{"formula": "HfZrCl2 (hafnium zirconium chloride)", "sg": "R3m, no. 160", "xc": "r2SCAN+rVV10", "volume [Å³ per atom]": 22.1}
{"formula": "Cs2Sn2S5 (cesium tin sulfide)", "sg": "P-43m, no. 215", "xc": "r2SCAN+rVV10", "magnetic moment [μB per atom]": 0.00}